Computed values

## Pt1 Ta2 W1 (space group P4/mmm)
PET-OMAD-S (machine-learned potential) results
bulk elastic modulus: 249 GPa

## ordered Mg0.4Cd0.4Zn0.2S (space group Cm)
PBEsol results
bulk elastic modulus: 62 GPa